DFT results

HISS run on Ba5AuAg4 [P4/mmm], (110) surface, 5.6 Å film (remark: doubtful) finished: density of states within about 0.2 eV of the Fermi level = 0.740 states/eV per atom
r2SCAN+SOC run on cubic BiRb3, (110) face, 15.8 Å thick film finished: density of states within about 0.2 eV of the Fermi level = 0.468 states/eV per atom
rMS-RPBEl run on Mo4V [C2/m, No. 12], (010) face, 4.4 Å thick film finished: density of states within about 0.2 eV of the Fermi level = 1.183 states/eV per atom
r2SCAN+SOC run on Zn4Th [I4/mmm, No. 139], (100) face, 6.3 Å thick film finished: density of states within about 0.2 eV of the Fermi level = 0.869 states/eV per atom